According to DD-PBE0 on HSE06 geometries, the vacancy-W pair (V_In–W_In) in bixbyite indium(III) oxide [Ia-3] (charge +1, spin 1/2, on the In site with 6 O at a mean 2.18 Å and the In site with 6 O at a mean 2.19 Å, about C1 symmetry, nucleus: In with 6 O at 2.10 to 2.27 Å, 2.22 Å from the atom with the most spin) (remark: this charge is never the stable one; the sign means little, as η is near 1) has a quadrupole coupling eQVzz/h of ¹¹⁵In of 187 MHz.